Calculated properties

crystal & space group & theory & remark & CBM effective mass [mₑ] \\
\hline
HfPt3S8 & C2/m & r2SCAN & doubtful: differences from other cells or methods may come from unequal k-meshes, smearings or other settings & 0.40 \\
GeLi2O4Zn & No. 31 & r2SCAN & - & 0.39 \\
O4TaY & No. 31 & r2SCAN & doubtful & 3.34 \\
SSe3Sn2 & No. 2 & r²SCAN+D3(BJ) & doubtful & 0.35 \\
AuBr4Cl2CuRb2 & No. 139 & HSE06 & - & 0.31 \\
RbKCuAs & Ama2 & LDA & - & 0.26 \\
Hf4PtS10 & No. 12 & r²SCAN+D3(BJ) & doubtful & 0.95 \\
LiNb2O8Ta & No. 2 & r²SCAN+rVV10 & doubtful & 2.36 \\